DFT results

formula & theory & remark & calculated band gap energy by the Tauc method [eV] \\
\hline
amorphous Si-Te-Ag-Ge (31 at.% Te, 13 at.% Ag and 10 at.% Ge, balance Si) & r²SCAN with HSE06's shift & a learned potential made the glass; this method failed a lab check: Tauc gap, between like materials & 0.385 \\